Calculated properties

HSE06 on r2SCAN geometries (VASP) gives Hf on Si's site at the double Shockley stacking fault (6,2) on (0001) in SiC (P63mc) (4H polytype, Zhdanov numbers counted towards the Si face, charge 0, relative to its cubic site in the bulk) (remark: not checked against measurements) a site energy at 0.9 Å from the fault center toward the anion face (cubic stacking) of 0.202 eV, a site energy ΔE in a cubic stacking environment, 1.6 Å from the centre of the planar defect towards the cation-terminated face of 0.201 eV and a site energy ΔE in a cubic stacking environment, 4.1 Å from the centre of the planar defect towards the cation-terminated face of 0.193 eV.

r2SCAN (VASP) gives substitutional Sn on the As sublattice at an anti-phase boundary on (110) in cubic GaAs (gallium arsenide) (F$\bar{4}$3m) (after sliding sideways from the ideal structure, charge -1, relative to its site in the bulk) (remark: not checked against measurements; the reference site may not be converged) a site energy at 1.1 Å from the fault center with 1 As and 3 Ga neighbors of -0.543 eV, a site energy at 3.0 Å from the fault center with 4 Ga neighbors of 0.081 eV, a site energy at 5.0 Å from the fault center with 4 Ga neighbors of -0.030 eV and a site energy at 7.0 Å from the fault center with 4 Ga neighbors of 0.064 eV.